First-principles data

crystal, space group, theory, density of states within about 0.4 eV of the Fermi level [states/eV per atom], energy of mixing from InAl5 and MgAl5 in the P2/m structure [meV/atom]
Al10InMg, C2/m, PBEsol, 0.379, -9.925